Compound & Space group & System & Method & Remark & Result \\
\hline
amorphous InGaZnO4 surface with 6.9 OH groups per nm² & - & band of the antisymmetric Si-O stretch of O bonded to Ga and Si (mixed with the Ga-O stretch of O bonded to Ga and Si; one mode per cell) at the reacting site after the step O-H* + O-SiH2(NHtBu)* → (O)2SiH2* + tBuNH2 (earlier: SiH2(NHtBu)2 binds at O-H and loses NHtBu as tBuNH2), computational cell 1.2 nm² in area & rev-vdW-DF2 & such values missed their lab check in r2SCAN+rVV10; one small patch, and a learned potential made the glass; the product may have lower forms & vibrational frequency in the harmonic approximation 940 cm^-1 \\
gaseous Mo(CO)4(SMe2) & - & name: tetracarbonyl(dimethyl sulfide)molybdenum & binary-encounter-Bethe (BEB) theory on G0W0 levels//ωB97X-D3(BJ) & not checked against measurements & total ionization cross section at an incident electron energy of 8 eV 0.259 Å²; total ionization cross section at an incident electron energy of 10 eV 1.47 Å²; total ionization cross section at an incident electron energy of 12 eV 2.82 Å²; total ionization cross section at an incident electron energy of 15 eV 5.04 Å²; total ionization cross section at an incident electron energy of 20 eV 11.0 Å²; total ionization cross section at an incident electron energy of 30 eV 19.8 Å² \\
Si & Fd-3m & periodically ordered alloy containing 1 Se_Si per 16 Si lattice sites, cell formula Si15Se, SG R3m, charge 0 & RPBE & a metastable form, as the cell has a lower one with no load & average lattice parameter a referred to the host unit cell 5.519 Å; average unit-cell angle α referred to the host lattice 89.42 °; mean cell angle β of the host's cell 89.42 °; average angle γ of the host's unit cell 89.42 ° \\
Cu & Fm-3m & periodically ordered alloy containing 1 W_Cu per 16 Cu lattice sites, charge-neutral Cu15W supercell (Im-3m) under uniaxial tensile stress along [110] & r²SCAN & - & lateral strain ε_lat parallel to [001] at 8.1% axial extension -8.8 %; lateral strain ε_lat parallel to [001] at 8.8% axial extension -9.8 %; lateral strain ε_lat parallel to [001] at 10% axial extension -12.1 % \\
reaction Ir(hfac)(CO)2(g) → Ir(s) + 15/4 C(s) + 5/4 CF4(g) + 2 CO2(g) + HF(g) & - & hfac: hexafluoroacetylacetonate & r²SCAN+rVV10//rev-vdW-DF2 & this method missed its lab check, putting depositions too far uphill & reaction energy from total electronic energies -3.36 eV; Gibbs reaction energy at 200 °C, all gases at 1 bar each -5.46 eV; Gibbs reaction energy at 300 °C, all gases at 1 bar each -5.87 eV; Gibbs reaction energy at 400 °C, all gases at 1 bar each -6.27 eV \\
theta-Al2O3 & C2/m & Hf on Al's site next to a vacancy of O, charge 0, spin 1/2, on the Al site with 6 O at a mean 1.93 Å and the O site with 3 Al at a mean 1.79 Å, about Cs symmetry, nucleus: Hf with 5 O at 2.07 to 2.27 Å, part of the defect and with the most spin & HSE06 & hardly checked against measurements for such a metal; the orbital term is left out, and may be large; the isotropic part lacks core polarization & ¹⁷⁷Hf A-tensor eigenvalue of smallest magnitude -7.22 MHz; ¹⁷⁷Hf A-tensor eigenvalue of intermediate magnitude 31.4 MHz; largest-magnitude principal value of the ¹⁷⁷Hf hyperfine tensor 55.8 MHz \\
the reaction Zr(CH3)I3* + H* → ZrI3* + CH4* on Al-terminated D023-ZrAl3(110) & - & - & optB88-vdW//rev-vdW-DF2 & this method puts whole depositions too far uphill & reaction energy E_rxn, non-interacting separate adsorbates 0.16 eV \\
single Pt adatom on monolayer h-BN under 3% of biaxial tension & - & - & HSE06//r²SCAN+rVV10 & the same calculation in r2SCAN+rVV10 missed its lab check on barriers & adatom migration barrier for hopping in the most favorable direction 0.727 eV \\
In-Zn-O in the amorphous phase (In:Zn at. ratio 2:1) & - & In atom (bonded to 5 O; 3.22 Å from the defect) at an O vacancy with one H 2.8 Å away (charge -1; as H on metal; the missing O was bonded to 3 In; the metals nearest to the vacant site are In at 1.4 Å, Zn at 2.0 Å, Zn at 2.4 Å, In at 2.5 Å and Zn at 3.2 Å) & r²SCAN & such values missed their lab check, which had only other elements; a learned potential made the glass; the structure isn't a minimum in HSE06; it may ionize in a larger cell; metals trap two of the electrons, and in HSE06 such forms are almost never as stable as charge +1 & ¹¹⁵In nuclear quadrupole coupling constant (C_Q) -157 MHz; electric field gradient asymmetry parameter 0.29 \\
amorphous Ga2O3 & - & Ga atom (bonded to 4 O; 3.53 Å from the defect) at an O vacancy with one H 2.3 Å away (charge -1; as H on metal; the missing O was bonded to 3 Ga; the metals nearest to the vacant site are Ga at 1.0 Å, Ga at 1.7 Å, Ga at 3.0 Å, Ga at 3.5 Å and Ga at 3.6 Å) & LAK on r²SCAN geometries & such values missed their lab check; a learned potential made the glass; metals trap two of the electrons; includes a lasting rearrangement of the glass & nuclear quadrupole coupling constant C_Q of ⁷¹Ga 11.5 MHz \\
Al & Fm-3m & substitutional S on the Al site at the 1/2⟨110⟩ 60° dislocation, b = 1/2⟨110⟩, line direction ⟨110⟩, slip plane (111), defect spacing of 8.5 Å along the line & r²SCAN on PBEsol geometries & this method missed its lab check & defect–dislocation binding energy, positive for attraction 0.95 eV \\
CO on a hydroxylated MgO(111) slab, bridging OH density 13.1 nm⁻² & - & adsorbed as the whole molecule, 1.09 per square nanometre & RPBE-D3//r²SCAN+rVV10 & not checked against measurements & ΔE_ads (negative means binding) -0.17 eV \\
Ga-Zn-O in the amorphous phase (Ga:Zn at. ratio 1:5) & - & O atom (bonded to 2 Ga and 1 Zn; 2.95 Å from the defect) at interstitial H (charge -1; as H on metal; nearest metals Zn at 1.5 Å, Zn at 2.0 Å, Zn at 2.7 Å, Zn at 2.8 Å and Zn at 3.0 Å) & LAK on r²SCAN geometries & such values missed their lab check; a learned potential made the glass; usually not the lowest form at this charge & nuclear quadrupole coupling constant C_Q of ¹⁷O 4.89 MHz \\
F-exchanged β-Si3N4(0001) (6.0 NH2 and 6.0 NH per nm², 4.0 NH2→F exchanges per nm²) & - & one impact of a neutral 25 eV Ar atom, normal incidence (θ = 0°), target point 0.1 Å from the highest Si atom, passing 0.54 Å from H 0.8 Å above the top and 0.95 Å from N at top level, slab held at 0 K, depth below the uppermost host atom (negative values above it) & r²SCAN molecular dynamics & the total energy wasn't well conserved; one trajectory, not a mean & increase in potential energy at t = 45.4 fs 14.33 eV; increase in potential energy at t = 46.9 fs 14.93 eV; increase in potential energy at t = 86.9 fs 11.94 eV; increase in potential energy at t = 102.6 fs 11.84 eV; increase in potential energy at t = 117 fs 9.41 eV; increase in potential energy at t = 144 fs 9.08 eV \\
TiO(CH3CH(CH3)O)* → TiO* + CH3CH(CH3)O* on N/Ti-terminated TiN(100) & - & - & rev-vdW-DF2 & this method missed its lab check & barrier height from the adsorbed reactant to the transition state 1.85 eV \\
wurtzite AlN & - & Pt_Al defect, charge +1, spin 1, about C3v symmetry, nucleus: Al with 4 N at 1.87 to 1.89 Å, 3.18 Å from the atom with the most spin, mean of 6 alike & DD-PBE0 on HSE06 geometries & - & ²⁷Al CQ -2.62 MHz; net unpaired spin inside the atomic Voronoi polyhedron 0.013 electrons \\
cubic Y2O3 & Ia-3 & Fe_Y defect, global-minimum configuration found for each charge state & r²SCAN & not checked against measurements & V_rel (q = -1, EF = VBM) -5.2 Å³; defect relaxation volume in charge state -1 at EF = E_CBM -9.6 Å³ \\
gas-phase protolysis Pt(CH3)2CpCl + HCl → Pt(CH3)CpCl2 + CH4 & - & - & PW6B95-D3(BJ)//ωB97X-D3(BJ) & the same calculation in ωB97M-V missed its lab check on activation energies & TS enthalpy at 298 K relative to separated reactants (singlet pathway, step 1 of 2) 127.2 kJ mol⁻¹ \\
α-quartz SiO2 & P3221 & (Mg_Si + Mg_Si) complex, global-minimum configuration found for each charge state & HSE06 & not checked against measurements & change in defect formation energy at -1.5% volumetric strain under hydrostatic deformation, charge state -2, Fermi level at the VBM 85 meV; change in defect formation energy at +1.5% volumetric strain under hydrostatic deformation, charge state -2, Fermi level at the VBM -88 meV; change in defect formation energy at +2% biaxial strain in the (001) plane for charge state -2, with the Fermi level at the VBM -171 meV; change in defect formation energy at +1% strain under uniaxial stress along [100] for charge state -2, most favorable orientation, Fermi level at the VBM -96 meV \\
ZrO2(-111) (monoclinic, hydroxylated, bridging OH at 4.5 nm⁻²) & - & Si atom (bonded to 3 O and C) of intact adsorbed (3-aminopropyl)triethoxysilane, θ = 0.75 nm⁻² & HSE06 ΔSCF on r²SCAN+rVV10 geometries & not checked against measurements; a bond of the surface opens & core-level Si 2p3/2 binding-energy shift (relative to Si bonded to 3 O and C in gaseous APTES) 0.27 eV \\
acetylacetone (enol) adsorbed on Ge(111), with one Cl on each top Ge atom & - & adsorbed as the whole molecule, 0.80 per square nanometre & r²SCAN+rVV10 & not checked against measurements & ΔE_ads (negative means binding) -0.40 eV \\
the reaction ZrI* → Zr* + I* on Si-terminated ZrSi2(021) (axes c < a < b) & - & - & harmonic transition-state theory on optB88-vdW//rev-vdW-DF2 & the same calculation in rev-vdW-DF2 missed its lab check on barriers & log10 of the forward rate constant in s⁻¹ at 200 °C 0.2; log10 of the forward rate constant in s⁻¹ at 300 °C 2.3; log10 of the forward rate constant in s⁻¹ at 400 °C 3.8; base-10 logarithm of the per-site reverse rate constant in s⁻¹ at 300 °C and unit coverages 7.0 \\
CH3OH on C6H6/Mo(321) at a precoverage of 1.2 C6H6/nm² & - & slab area 1.67 × 10⁻¹⁴ cm² per cell & rev-vdW-DF2 & - & adsorbate net charge from Bader charge analysis -0.08 e; change in work function due to adsorption -0.24 eV; wavenumber of the stiffest harmonic adsorbate mode 3166 cm^-1 \\
cubic Sc2O3 & Ia-3 & vacancy of O next to interstitial H, charge +1, C1 symmetry, local vibrational mode: the highest of 3 & HSE06 at r²SCAN's lattice & the H fills the vacancy & vibrational frequency in the harmonic approximation 1158 cm^-1 \\
vacancy-compensated Sc-doped Pca2₁ HfO2, Sc on 6.25% of cation sites and vacancies on 1.56% of O sites & - & (001) thin film, in-plane biaxial strain -1%, one Hf30Sc2O63 quasirandom supercell, homogeneous ferroelectric switching along the polar/spacer layer-exchange path & LDA & the same calculation in r2SCAN+rVV10 missed its lab check; real films switch at far lower fields & intrinsic Ec from the steepest slope of the path (forward) 14.8 MV/cm; intrinsic coercive field for backward switching, from the steepest slope of the energy path 13.7 MV/cm \\
NH3-assisted hydrolysis of the Si–Si bond in the silicon cluster model Si(SiH3)2F-SiH3 in aqueous solution & - & microsolvated by 3 extra waters, 1 mol/L etchant, associative route, not the most favorable path found & r²SCAN-D4/SMD//B3LYP-D4 & this method missed its lab check & activation free energy at 25 °C (largest rise from the reactants or any earlier minimum) 55.4 kJ mol⁻¹ \\
rutile (TiO2) & - & Os_Ti defect, overall spin moment 0 μB when the defect charge is +4, 1 μB when it is +3 & HISS & an unsure charge correction; depends on the cell's size; such barriers missed their lab check, and real ones can be far lower & classical electron capture barrier at charge +4 from the configuration coordinate diagram 2.05 eV; Marcus electron-capture barrier, q = +4 1.64 eV \\
a-In–Ga–Zn–O with cation ratio In:Ga:Zn = 2:3:1 & - & In atom (bonded to 6 O; 2.80 Å from the defect) at interstitial H (charge -1; as a hydroxyl; nearest metals In at 2.6 Å, In at 2.7 Å, In at 2.7 Å, In at 2.8 Å and In at 2.9 Å) & r²SCAN & such values missed their lab check, which had only other elements; a learned potential made the glass; it may ionize in a larger cell; metals trap two of the electrons, and in HSE06 such forms are almost never as stable as charge +1; includes a lasting rearrangement of the glass & ¹¹⁵In nuclear quadrupole coupling constant (C_Q) 137 MHz; electric field gradient asymmetry parameter 0.78 \\
clean InP(110) & - & reaction AsH2C(CH3)3(g) → AsHC(CH3)3* + H* (dissociative adsorption; AsHC(CH3)3 goes to the In atom and H to the P atom) at two top atoms that face each other across a trough (bare In and bare P), 1.47 nm² cell & r²SCAN+rVV10 & not checked against measurements & E(pre-reaction complex) − E(surface) − E(gas-phase reactant) -1.01 eV; reaction energy relative to the separated reactants -0.84 eV \\
cubic CaF2 & - & La_Ca defect, N↑ − N↓ equivalent to 1 μB at q = 0 and 0 μB at q = -1, higher-lying local minimum at q = -1 & HISS & this method missed its lab check & (0/-1) acceptor level above the valence band 10.49 eV; (0/-1) acceptor level below the conduction band 0.11 eV \\
wurtzite GaN & - & (Li_Ga + Zn_Ga) complex, charge -1, spin 1, about Cs symmetry, nucleus: Ga with 4 N at 1.92 to 1.95 Å, 1.95 Å from the atom with the most spin & r²SCAN on HSE06 geometries & - & CQ(⁶⁹Ga) 11.0 MHz; net unpaired spin inside the atomic Voronoi polyhedron -0.005 electrons \\
the aqueous cleavage of the Si-H bond of SiH(OH)2-H by F⁻ & - & 3 further explicit waters, etchant at 1 mol/L, an alternative to the lowest path found, associative path & LC-ωPBE-D3(BJ)/SMD//B3LYP-D4 & this method missed its lab check & activation free energy at 25 °C (largest rise from the reactants or any earlier minimum) 89.3 kJ mol⁻¹ \\